DFT results

PBEsol (partly with r2SCAN force constants) + T-matrix and Boltzmann transport predicts that a vacancy on the O sublattice of indium gallium zinc oxide (R3m) (ordered cell, site: O (nearest neighbors 1 Ga, 3 In), charge state: +2, defect conc.: 1e20 cm^-3, carrier scattering excluded, directional avg.) (remark: the same calculation in r2SCAN missed its lab check on dopants that give free carriers; the defect's scattering is probably a little low; the real, disordered material conducts heat much less well; a lower structure may have been missed; this charge state may not be the stable one) has a lattice thermal conductivity at 200 K of 31.5 W/(m K), a lattice thermal conductivity at 400 K of 14.2 W/(m K) and a lattice thermal conductivity at 600 K of 9.15 W/(m K). RPBE-D3//r2SCAN+rVV10 predicts that N2O on unpassivated InP(110) (molecular adsorption, coverage 0.68 nm⁻²) (remark: the same calculation in r2SCAN+rVV10 missed its lab check; at best metastable, as a reacted form is lower in r2SCAN+rVV10) has an adsorption energy (negative if bound) of -0.22 eV.